Computed values

An Al interstitial (Al_i) in ZB GaAs was studied in HSE06 (remark: the guest may have taken a host atom's site), where its nearest-neighbour Al–As distance, charge state +1 equals 2.41 Å.